- ThRu2Ge2 (I4/mmm): DFT-r2SCAN line resistivity at 8 nm linewidth and 300 K (square cross-section, r2SCAN) 21.0 μΩ cm
- KTi2CO2 (P-3m1, no. 164): DFT-r2SCAN line resistivity at 8 nm linewidth and 300 K (square cross-section, r2SCAN) 32.8 μΩ cm
- YbPdH3 (Pm-3m, no. 221): DFT-r2SCAN line resistivity at 8 nm linewidth and 300 K (square cross-section, r2SCAN) 13.4 μΩ cm
- LaScSiH (I4/mmm, no. 139): DFT-r2SCAN line resistivity at 8 nm linewidth and 300 K (square cross-section, r2SCAN) 45.2 μΩ cm
- La3TlN (Pm-3m): DFT-r2SCAN line resistivity at 8 nm linewidth and 300 K (square cross-section, r2SCAN) 58.9 μΩ cm
- Heusler ScNi2Sn: DFT-r2SCAN line resistivity at 8 nm linewidth and 300 K (square cross-section, r2SCAN) 54.4 μΩ cm
- LaReSi (P4/nmm, no. 129): DFT-r2SCAN line resistivity at 8 nm linewidth and 300 K (square cross-section, r2SCAN) 71.0 μΩ cm
- V6IrGa (Pm-3, no. 200): DFT-r2SCAN line resistivity at 8 nm linewidth and 300 K (square cross-section, r2SCAN) 92.6 μΩ cm
- KCu6Se5 (P-4m2, no. 115): DFT-r2SCAN line resistivity at 8 nm linewidth and 300 K (square cross-section, r2SCAN) 61.7 μΩ cm
- RbY2H6 (I4/mmm, no. 139): DFT-r2SCAN line resistivity at 8 nm linewidth and 300 K (square cross-section, r2SCAN) 54.0 μΩ cm
- CsIr2In9 (P6/mmm, no. 191): DFT-r2SCAN line resistivity at 8 nm linewidth and 300 K (square cross-section, r2SCAN) 27.9 μΩ cm
- SrPtN (P42/mmc, no. 131): DFT-r2SCAN line resistivity at 8 nm linewidth and 300 K (square cross-section, r2SCAN) 5.5 μΩ cm
- cubic Laves phase MgZn2: DFT-r2SCAN line resistivity at 8 nm linewidth and 300 K (square cross-section, r2SCAN) 27.3 μΩ cm
- B2 PdBe (Pm-3m, no. 221): DFT-r2SCAN line resistivity at 8 nm linewidth and 300 K (square cross-section, r2SCAN) 24.2 μΩ cm
- CuBeSi (F-43m): DFT-r2SCAN line resistivity at 8 nm linewidth and 300 K (square cross-section, r2SCAN) 16.4 μΩ cm
- PtTl2 (Fm-3m, no. 225): DFT-r2SCAN line resistivity at 8 nm linewidth and 300 K (square cross-section, r2SCAN) 25.0 μΩ cm
- HfTiC2 (R-3m, no. 166): DFT-r2SCAN line resistivity at 8 nm linewidth and 300 K (square cross-section, r2SCAN) 45.3 μΩ cm
- SrRh2Si2 (I4/mmm, no. 139): DFT-r2SCAN line resistivity at 8 nm linewidth and 300 K (square cross-section, r2SCAN) 27.1 μΩ cm
- VReRhGa (F-43m, no. 216): DFT-r2SCAN line resistivity at 8 nm linewidth and 300 K (square cross-section, r2SCAN) 112.9 μΩ cm
- LiNi4Sn5 (P-6m2, no. 187): DFT-r2SCAN line resistivity at 8 nm linewidth and 300 K (square cross-section, r2SCAN) 13.7 μΩ cm
- rock-salt LaSe: DFT-r2SCAN line resistivity at 8 nm linewidth and 300 K (square cross-section, r2SCAN) 34.6 μΩ cm
- YRu2As2 (I4/mmm, no. 139): DFT-r2SCAN line resistivity at 8 nm linewidth and 300 K (square cross-section, r2SCAN) 27.2 μΩ cm
- B33 ZrAl: DFT-r2SCAN line resistivity at 8 nm linewidth and 300 K (square cross-section, r2SCAN) 23.7 μΩ cm
- Cu3Au-type TiPt3: DFT-r2SCAN line resistivity at 8 nm linewidth and 300 K (square cross-section, r2SCAN) 50.8 μΩ cm
- Ba2AgO2I2 (I4/mmm): DFT-r2SCAN line resistivity at 8 nm linewidth and 300 K (square cross-section, r2SCAN) 111.1 μΩ cm
- BiThTe (P4/nmm, no. 129): DFT-r2SCAN line resistivity at 8 nm linewidth and 300 K (square cross-section, r2SCAN) 36.7 μΩ cm
- HfTe (P4/nmm, no. 129): DFT-r2SCAN line resistivity at 8 nm linewidth and 300 K (square cross-section, r2SCAN) 99.5 μΩ cm
- BaPd3Tl2 (P6mm, no. 183): DFT-r2SCAN line resistivity at 8 nm linewidth and 300 K (square cross-section, r2SCAN) 12.0 μΩ cm
- LaPtSb (P63mc, no. 186): DFT-r2SCAN line resistivity at 8 nm linewidth and 300 K (square cross-section, r2SCAN) 112.7 μΩ cm
- LiMgRhAl (F-43m, no. 216): DFT-r2SCAN line resistivity at 8 nm linewidth and 300 K (square cross-section, r2SCAN) 20.3 μΩ cm
- PdBi2 (I4/mmm): DFT-r2SCAN line resistivity at 8 nm linewidth and 300 K (square cross-section, r2SCAN) 49.1 μΩ cm
- rock-salt LaS (Fm-3m): DFT-r2SCAN line resistivity at 8 nm linewidth and 300 K (square cross-section, r2SCAN) 29.2 μΩ cm